Calculated properties

* Cd2Al2O5 (Cc), gap: HSE06, wavelength: 589, thickness: 500: r²SCAN calculated Kane parameter Ep for the transition across the lowest direct bandgap 0.00 eV
* CoGeTeO6 (P4_2nm), gap: HSE06, wavelength: 589, thickness: 500: r2SCAN+U calculated Kane parameter Ep for the transition across the lowest direct bandgap 0.00 eV